DFT results

1. AgCu5Sc6 (Cmmm, no. 65): r²SCAN bandwidth of hyperbolic dispersion 0.00 eV, average interband ε₂ between 800 and 2500 nm 21